First-principles data

the gas-phase protolysis Ir(EtCp)(cod) + HI → Ir(cod)I + EtCpH (EtCpH: 1-ethylcyclopentadiene, cod: 1,5-cyclooctadiene) was studied in PW6B95-D3(BJ)//ωB97X-D3(BJ) (remark: the same calculation in ωB97M-V missed its lab check on transition metals' reaction enthalpies), where its enthalpy of reaction at 298 K equals 79.3 kJ/mol.

a free-standing Hf0.5Zr0.5O2 slab (parent phase: polar orthorhombic Pca21, orientation: (011), cation layers: 12) (polar axis: c, ordering: alternate Hf and Zr planes, cell area: 37 Å², adsorbed per face: 3 H2O/cell, positive-to-negative face transfer: 1 H⁺/cell) was studied in one-shot HSE06 on r2SCAN+rVV10 orbitals and geometries (remark: this method missed its lab check; some molecules are loosely bound and turn easily; sensitive to the arrangement of H; the k-mesh can miss a band edge), where its ionisation energy from the bulk band edge (polarisation's positive face) equals 7.34 eV and its ionisation energy I from bulk Ev at the surface with negative bound charge equals 7.30 eV.

Within PBEsol, Rh_6 cluster on the clean RuO2(110) surface (energetically best mounded or standing shape) (remark: the slab's magnetism may be an artefact) is found to have a shortest Rh-Rh internuclear distance in the cluster of 2.39 Å, a shortest bond length to surface O of 1.97 Å, a Q_Bader of the cluster of 1.72 e, a net spin magnetisation of the cluster by Hirshfeld partitioning of 0.0 μ_B and a cluster/support interaction energy with the isolated cluster kept at its adsorbed geometry (positive for attraction) of 11.38 eV.

Within LDA, a 0°-aligned MoS2/MoS2 bilayer (bottom layer AbA, top layer BcB) (under a normal load of 4 GPa, stacking sequence read from the bottom, uppercase = anion) (remark: not checked against measurements) is found to have a valence-band maximum (VBM) vs. vacuum above the slab of -5.348 eV and an E_CBM − E_vac (top side) of -4.515 eV.

B2 LuZn (space group No. 221) was studied in r²SCAN, where its unit-cell parameter a equals 3.460 Å. In the lab, it shows a = 3.491 Å (CsCl type, 298 K).

Within ωB97M-V//r2SCAN+rVV10, the reaction O-H* + HfCp(NMe2)3 → O-Hf(C5H5)(NMe2)2* + HNMe2 (HfCp(NMe2)3 = (cyclopentadienyl)tris(dimethylamido)hafnium) at a full inhibitor layer of methanesulfonic acid (bound by MeSO3H + OH* → CH3SO3* + H2O; 4.2 per nm²), less one molecule per cell, on amorphous HfO2 with 6.7 OH per nm² (1.19 nm² cell) (remark: not checked against measurements; one patch of a glass that a learned potential made; the reference layer relaxed to a lower form) is found to have a reaction energy from the separated reactants to the separated products of 0.36 eV.

Within HSE06, interstitial N in rhombohedral YOF (space group R-3m) (remark: a lower state may be missing; the guest may have taken a host atom's site; a further charge may be stable; this method missed its lab check) is found to have a lowest stable defect charge state of -3 e.

Within PBEsol on r2SCAN+rVV10 geometries, Ta in place of Hf paired with N in place of O at the 180° domain wall on (010) in polar orthorhombic (Pca21) Hf0.5Zr0.5O2 (for a complex in the 0 charge state at (0, 0, 0) and (0.25, -0.25, 0.25) of the nonpolar parent cell, one per 53 Å² of wall, 3-fold oxygen site, cation layers alternating along c, tetragonal distortion inverted, polar layers in registry, Pbca-like wall advancing as O moves through the cation plane) (remark: not checked against measurements) is found to have an activation energy for the domain wall to step through the defect (easier direction) of 0.753 eV, a barrier to the wall stepping through the defect in the less favourable direction of 0.854 eV, an overall energy barrier for the domain wall to pass the defect, easier direction of 0.809 eV, an overall energy barrier for the domain wall to pass the defect, harder direction of 0.854 eV and a total barrier to moving the same area of domain wall with no defect present of 0.729 eV.

the aqueous hydrolysis of the silicon model compound SiH2(OH)-SiH3 at the Si-Si bond (direct reaction in pure water with 3 more waters included explicitly, no intermediate adduct) was studied in r2SCAN-D4/SMD//B3LYP-D4 (remark: this method missed its lab check), where its overall free-energy barrier ΔG‡ (25 °C, largest climb from the reactants or any earlier minimum) equals 98.8 kJ/mol and its log10(k_Eyring/s⁻¹) per bond at 25 °C in pure water equals -4.5.

the vapor-phase conversion of Ir(CH2CHCH2)(CO)2 into Ir(CH2CHCH2)(SiH2Cl)Cl(CO)2 via SiH2Cl2 oxidative addition was studied in transition-state theory with Eckart tunneling on PW6B95-D3(BJ)//ωB97X-D3(BJ) (remark: the same calculation in ωB97M-V missed its lab check on rates; may be far slower at low pressure), where its log10 of the high-pressure-limit rate constant (cm³ molecule⁻¹ s⁻¹) at 100 °C equals -24.7, its log10 of the high-pressure-limit rate constant (cm³ molecule⁻¹ s⁻¹) at 200 °C equals -22.8, its log10 of the high-pressure-limit rate constant (cm³ molecule⁻¹ s⁻¹) at 300 °C equals -21.5 and its log10 of the high-pressure-limit rate constant (cm³ molecule⁻¹ s⁻¹) at 400 °C equals -20.6.

Within RPBE on rescaled PBEsol geometries, cleavage fracture on a (0001) plane decorated with Be_Co substitutional defects in Co (space group No. 194) (1 Be per 4 primitive in-plane unit cells (planar density 4.78 × 10¹⁴ cm⁻²), electrically neutral cell, fracture plane between layers initially 1.98 Å apart) (remark: not checked against measurements) is found to have a change in the work of rigid separation from the pure host value, per beryllium atom of -0.10 eV, an ideal cleavage strength (rigid separation, estimated at the opening where the PBEsol stress peaks) of 28.5 GPa and a relative shift of the maximum traction from the pure-crystal value, estimated at the opening of maximum traction in PBEsol of -1.4 %.

Within CCSD(T)//ωB97X-D3(BJ), the reaction Co(SiH3)(CO)(g) + e⁻ → Co(SiH3)⁺(g) + CO(g) + 2e⁻ (remark: not checked against measurements; a large triples correction) is found to have a thermodynamic energy threshold E_thr at 0 K of 9.03 eV.

gaseous RhCl⁺ (quartet, cation of: rhodium monochloride) was studied in ωB97M-V//ωB97X-D3(BJ) (remark: the doublet is spin-contaminated, so the true gap may differ much), where its E_elec(S = 1/2) − E_elec(S = 3/2) equals 0.43 eV.

Within PBEsol on r2SCAN geometries, Ta on Zr's site in Zr (space group P63/mmc) (remark: not checked against measurements) is found to have a Ta defect formation energy (reference: elemental bulk Ta) of 0.66 eV.

Within scalar-relativistic Hartree-Fock, a pair of neutral Na and Br atoms in vacuum (lowest state found, E(AB) − E(A) − E(B)) (remark: not checked against measurements) is found to have an E_int at R = 0.2 Å of 7409.4 eV, an E_int at R = 0.25 Å of 4676.9 eV, an E_int at R = 0.3 Å of 3068.9 eV, an E_int at R = 0.35 Å of 2085.3 eV, an E_int at R = 0.4 Å of 1465.9 eV and an E_int at R = 0.45 Å of 1065.7 eV.

polar orthorhombic (Pca21) ZrO2 with Gd on 6.25% of the cation sites, Ga on 6.25% of the cation sites and compensating vacancies on 3.12% of the O sites (stress-free, one quasi-random Zr28Gd2Ga2O62 cell) was studied in HSE06 (remark: not checked against measurements; uncertain, as one strain is very soft), where its Hill bulk modulus, BH equals 154 GPa and its shear modulus (Voigt–Reuss–Hill average) equals 57 GPa.

interstitial F at the asymmetric 70° grain boundary (10 -6 -4 1)/(8 -6 -2 -9) in hcp Ru (site ranked 57 of 79 from the most stable by a learned potential, 0.99 solute atoms per nm²) was studied in PBEsol (remark: not checked against measurements; it moved off that site as it relaxed), where its impurity segregation energy from the most stable site in the ruthenium bulk (negative if the impurity is bound) equals -2.49 eV.

Within harmonic transition-state theory on optB88-vdW//rev-vdW-DF2, the reaction (Cp)* → CHCHCHCHCH* on Si-terminated TaSi2(10-12) (remark: the same calculation in rev-vdW-DF2 missed its lab check on barriers) is found to have a log10(k1/s⁻¹), forward step, T = 200 °C of 1.6, a log10(k1/s⁻¹), forward step, T = 300 °C of 3.5, a log10(k1/s⁻¹), forward step, T = 400 °C of 4.8 and a log10 kb(300 °C) in s⁻¹, backward reaction of 2.0.

A Ta atom (in Cl3Ta; bonded to 3 Cl, and to 2 O of the surface) of the adsorbed product of the step O-H* + O-TaCl4* → (O)2TaCl3* + HCl (earlier: TaCl5 binds at O-H and loses Cl as HCl) on a-SiO2 with OH coverage of 4.1 nm⁻² (adsorption density 0.69 nm⁻²) was studied in HSE06 ΔSCF on r2SCAN+rVV10 geometries (remark: its lab check passed, but had no case like this; one small patch, and a learned potential made the glass; the surface is metastable, as it has a lower form; its calibration, in a metal, may not carry over; the product may have lower forms; less sure for a transition metal in a compound), where its Ta 4f7/2 core-electron binding energy (CEBE) from the adsorbate-free substrate's vacuum level on a scale anchored to one measured line equals 33.30 eV.

Within rev-vdW-DF2//r2SCAN+rVV10, the reaction Cl* + H* → HCl(g) (recombinative desorption) at neighbouring atoms of two dimers in one row (Si-Cl and Si-H) on clean Si(001)-(2×1) apart from the reaction site (2.36 nm² supercell) (remark: r2SCAN+rVV10 missed its lab check on barriers; no saddle was found) is found to have an activation barrier of 2.35 eV.

Within r2SCAN-D4//ωB97X-D3(BJ), the gas-phase dissociative electron attachment e⁻ + InHMe → InH + CH3⁻ (remark: not checked against measurements) is found to have a thermodynamic energy threshold E_thr at 0 K of 1.24 eV.

An O atom (neighbours Ga at 1.80 Å (which has 4 O), Ga at 1.98 Å (5 O), In at 2.15 Å (6 O)) in amorphous InGaZnO4 (quenched sample no. 6, free of defects, convolved with a 1 eV broadening function, energies calibrated on the observed peak of ZnO) was studied in r2SCAN with a full core hole (remark: not checked against measurements; a learned potential made the glass), where its oxygen K-edge photoabsorption cross section at peak 1 of 4 equals 0.97 Mb, its σ_peak (O K-edge, 2nd of 4 peaks) equals 0.81 Mb, its O K-edge NEXAFS cross section at the 3rd of 4 maxima equals 0.73 Mb and its maximum cross-section of the 4th of 4 peaks in the O K-edge absorption spectrum equals 0.42 Mb.

A freestanding NW (wire axis ∥ [001], D = 0.48 nm) of Mo2N (space group No. 141) (12 atoms per unit cell, composition Mo8N4) was studied in PBEsol on rescaled r2SCAN geometries, where its Fermi-level DOS per atom equals 0.785 states/(eV atom).

Within r2SCAN+rVV10, the reaction Si-O + H2 → Si-H + H-O of one molecule with one Si-O bond in silicon oxycarbide (amorphous, 9 at% C, 0 at% H, model formula Si42C10O64) (encounter complex before reaction at one bond chosen for a low-lying saddle point, originally 1.7 Å long, with target Si attached to 3 O and 1 C and departing O to 2 Si at 125° relative to the bond) (remark: the glass is a bond-switching model) is found to have a distance between the attacked Si and the leaving O of 1.70 Å, a distance from the molecule-derived attacking H to the attacked Si site of 3.77 Å, a distance between the attacking H of the molecule and the transferred H of 0.75 Å and a leaving O–transferred H separation of 2.96 Å.